compound; space group; case; method; remark; result
Fe; -; thin film exposing the (001) face, approximately 7 Å thick, with Mn on the outermost Fe sites; DFT (PBE); -; "average nearest-neighbour interatomic distance 2.454 Å; thickness excluding van der Waals radii 5.674 Å; distance from a substituted site to the nearest host atom in the film 2.484 Å"
MoPt2-type VPt2; Immm; (010) surface, 3.8 Å film; DFT (PBEsol); -; "average nearest-neighbour interatomic distance 2.540 Å; film thickness (nucleus to nucleus) 2.403 Å; shortest interatomic distance d_min 2.540 Å"
Nb2O5; #59; (010) surface, film 6.4 angstroms in thickness; DFT (PBEsol); -; "average nearest-neighbour interatomic distance 1.851 Å; film thickness (nucleus to nucleus) 4.570 Å; shortest interatomic distance d_min 1.791 Å"
rock-salt CsCl; -; (001) surface, film 10.4 angstroms in thickness; DFT (PBEsol); -; "average nearest-neighbour interatomic distance 3.419 Å; film thickness (nucleus to nucleus) 6.841 Å; shortest interatomic distance d_min 3.418 Å"
Sb; -; (0001) film, about 15 Å thick, with Bi for the outermost Sb; DFT (PBEsol); -; "average nearest-neighbour interatomic distance 2.941 Å; thickness excluding van der Waals radii 12.76 Å; distance from a substituted site to the nearest host atom in the film 2.967 Å"
YSc2N3; Immm; (010) surface, 7.0 Å film; DFT (PBE); -; "average nearest-neighbour interatomic distance 2.260 Å; film thickness (nucleus to nucleus) 4.662 Å; shortest interatomic distance d_min 2.225 Å"
rock-salt CaTe; #225; (001) surface, film 15.7 angstroms in thickness; DFT (PBEsol); -; "average nearest-neighbour interatomic distance 3.115 Å; film thickness (nucleus to nucleus) 12.76 Å; shortest interatomic distance d_min 3.067 Å"
FeLaSi; #129; (100) surface, film 6.1 angstroms in thickness; DFT (PBEsol); doubtful; "average nearest-neighbour interatomic distance 2.430 Å; film thickness (nucleus to nucleus) 4.503 Å; shortest interatomic distance d_min 2.248 Å"
HfSnS2Se2; P2/m; sheet, 1 layer; PBE+D3(BJ); -; "average nearest-neighbour interatomic distance 2.608 Å; thickness excluding van der Waals radii 3.285 Å; a 3.683 Å; unit-cell parameter b 6.473 Å"
Al; -; (001) surface, film 16.1 angstroms in thickness; r2SCAN meta-GGA; -; "average nearest-neighbour interatomic distance 2.803 Å; film thickness (nucleus to nucleus) 13.83 Å; shortest interatomic distance d_min 2.793 Å"
δ-Ni3Nb; -; (100) surface, film 8.4 angstroms in thickness; DFT (PBEsol); -; "average nearest-neighbour interatomic distance 2.486 Å; film thickness (nucleus to nucleus) 6.250 Å; shortest interatomic distance d_min 2.420 Å"
ScBC; #194; (11-20) surface, film 7.3 angstroms in thickness; r2SCAN meta-GGA; -; "average nearest-neighbour interatomic distance 1.903 Å; film thickness (nucleus to nucleus) 6.389 Å; shortest interatomic distance d_min 1.584 Å"